{"formula": "fcc Cu Σ5(310)[001] symmetric tilt grain boundary with substitutional Ru", "case": "one Ru atom per 0.20 nm² of boundary, pulled along its normal at 0 K with the lateral lattice held, 40-site bicrystal 3.6 Å across at its narrowest with boundaries 12 Å apart, strain counted from the clean bicrystal's length", "xc": "r²SCAN", "remark": "not fully relaxed", "largest interstitial hole radius at 24% strain, measured to the nearest atom centre [Å]": 2.9, "max. lateral slip, neighbouring atoms, 24% strain [Å]": 2.9}